Computed values

Within r2SCAN meta-GGA, a (010)-oriented Ge(TeO₃)₂ surface (space group P2₁/c) is found to have a surface energy σ of 0.78 J m-2.
LaMoO₄ (space group C2/c) was studied in r2SCAN meta-GGA, where its mass per unit volume equals 6.01 g/cm³, its decomposition energy (negative if stable) equals 33 meV per atom and its atomization energy per atom equals 6.37 eV atom⁻¹.
LuWO₄ (space group P2/c) was studied in HSE06 hybrid DFT, where its heat of formation equals -2.73 eV atom⁻¹.
Within r2SCAN+rVV10, without spin-orbit coupling, at 300 K, SrSbO2Cl (space group Cmcm) is found to have an electron density-of-states effective mass of 1.29 m0 and a DOS effective mass md* for holes of 6.28 m0.